First-principles data

HfZrO4 (Pc), +1% biaxial strain in the (001) plane, other dimensions held by DFT (r2SCAN) → average nearest-neighbor distance 2.075 Å, distance from zirconium to the closest atom in its first coordination shell 2.045 Å, d_max from Zr to its first coordination shell 2.298 Å
hexagonal RbY2TlS4 (#187), lattice fixed to that of RbY2TlSe4 by DFT (r2SCAN) → average nearest-neighbor distance 2.984 Å, mean S-site bond distance (CN = 3) 2.828 Å
Sc3Ni2Zn (P4/mmm), on the lattice of Sc3Pd2Zn by DFT (r2SCAN) → average nearest-neighbor distance 2.833 Å, mean Ni-site bond distance (CN = 14) 3.022 Å
anatase HfO2, uniaxial strain ∥ [001]: +2%, transverse dimensions constant by DFT (r2SCAN) → average nearest-neighbor distance 2.059 Å, distance from hafnium to the closest atom in its first coordination shell 2.059 Å, d_max from Hf to its first coordination shell 2.141 Å